Calculated properties

[PBE+D3] CuZn [R-3m], (11-20) surface, 6.6 Å film: density of states within about 0.2 eV of the Fermi level = 0.377 states/eV per atom
[DFT-PBE] α-diplatinum silicide(100) surface, 4.0 Å thick film: surface energy = 1.47 J/m²
[DFT-PBE] hexagonal manganese(II) telluride [P6_3/mmc, no. 194] (remark: not the ground state): lattice constant a = 4.214 Å, lattice constant c = 5.845 Å, density = 6.744 g/cm³, mean distance to the nearest neighbour = 2.838 Å, shortest distance between two atoms = 2.838 Å [observed: a = 4.144, c = 6.703 Å (B8), density = 6 g/cm³ (hexagonal, 298 K)]
[DFT-PBE] trigonal InGaAlAs3(11-20) surface [P3m1, no. 156], 4.1 Å thick film (remark: doubtful: it includes the strain energy of another functional's geometry): surface energy = 0.44 J/m²
[DFT-PBEsol] trigonal WSiC2 [P3m1, no. 156]: density of states within about 0.4 eV of the Fermi level = 0.378 states/eV per atom
[LAK] monoclinic LiPbOI [C2/m, no. 12], neutral V(I), pure-element reservoirs, 24-atom supercell (remark: doubtful: it includes the strain energy of another functional's geometry): formation energy = 3.36 eV
[DFT (LDA)] Pt2Ni3Cu, (001) thin film, film thickness ca. 12 Å, Miller indices {101} in the underlying tetragonal lattice, Pd substitution at the outermost Ni positions (remark: doubtful): work function = 5.76 eV
[EAM (force field)] tetragonal AlFeCoNi [I4/mmm, no. 139]: volume = 12.2 Å³ per atom